DFT results

N12 gives a Ru dopant on a Cu site (RuCu) (site 2 of 2) in Cu$_{3}$AsSe$_{4}$ (#121) (1 in 12) a near-Fermi-level density of states (DOS, window half-width ≈ 0.4 eV) of 0.398 states/eV per atom. DFT-PBEsol predicts that a Hg dopant on a Zn site (HgZn) in Au$_{7}$Zn (#225) (1 in 4) has a near-Fermi-level density of states (DOS, window half-width ≈ 0.4 eV) of 0.309 states/eV per atom. hybrid DFT (HSE06) predicts that BaCu$_{2}$P$_{4}$ (#70) has a near-Fermi-level density of states (DOS, window half-width ≈ 0.4 eV) of 0.059 states/eV per atom. HSEsol predicts that an Al dopant on a Sn site (AlSn) (next to 6 Nb and 6 Sn) in Nb$_{3}$TiC$_{2}$Sn$_{2}$ (#156) (1 in 8) has a near-Fermi-level density of states (DOS, window half-width ≈ 0.4 eV) of 0.397 states/eV per atom. DFT (r2SCAN) predicts that Hf substituting for Ca in BaCaPt2Ga2 (P-3m1) (1 in 4) has a near-Fermi-level density of states (DOS, window half-width ≈ 0.4 eV) of 0.578 states/eV per atom. rMS-RPBEl gives a Sn dopant on a Hf site (SnHf) (next to 1 C and 4 N) in Hf$_{8}$C$_{3}$N$_{4}$ (#12) (1 in 16) a near-Fermi-level density of states (DOS, window half-width ≈ 0.4 eV) of 0.269 states/eV per atom. DFT-PBEsol predicts that a neutral C vacancy defect (VC) (next to 2 Mo and 4 Ta) in Ta$_{2}$Mo$_{4}$C$_{3}$ (#12) (27-atom cell) has a near-Fermi-level density of states (DOS, window half-width ≈ 0.4 eV) of 0.533 states/eV per atom. DFT-PBEsol predicts that CaScPt$_{2}$Al (#119) has a near-Fermi-level density of states (DOS, window half-width ≈ 0.4 eV) of 0.559 states/eV per atom.